First-principles data

Sr2Ca2Zn2Bi3As (Cm) by BEEF-vdW -> volume 31 Å³ per atom
Nb5Ag (Cmmm), -1.5% uniaxial strain along [100] by DFT (PBEsol) -> calculated band gap 0.0 eV